First-principles data

Task: estimate the r²SCAN result for Sn on Hf's site next to a vacancy of O in monoclinic HfO2 [P21/c] (on the O site with 3 Hf neighbours at a mean 2.08 Å, net spin 1 μB at charge -1 and 0 μB at charge -2).
Answer: mass-weighted displacement ΔQ between charge states -1 and -2 2.10 amu^½ Å and ΔR$_{max}$ between charge states -1 and -2 0.13 Å